Calculated properties

compound & symmetry & system & expt. & theory & remark & result \\
\hline
RuAg2 & Fm-3m & (111) surface, 7.2 Å film & - & LDA & doubtful: it includes the strain energy of another functional's geometry & surface energy γ 1.06 J/m² \\
Ag$_{2}$In$_{3}$ & - & (0001) thin film, about 12 Å thick & - & LDA & doubtful & density of states N(E) averaged over approximately E$_{F}$ ± 0.2 eV 0.509 states/eV per atom \\
Ti$_{2}$CN & R$\bar{3}$m, No. 166 & Vac$_{\mathrm{N}}^{0}$ center, 28-atom cell & - & LDA & - & density of states N(E) averaged over approximately E$_{F}$ ± 0.4 eV 0.295 states/eV per atom \\
δ′-NbN & - & (11$\bar{2}$0) facet, 7.5 Å film & NbN (phase not stated): work function = 3.92 eV & PBE & - & WF 3.91 eV \\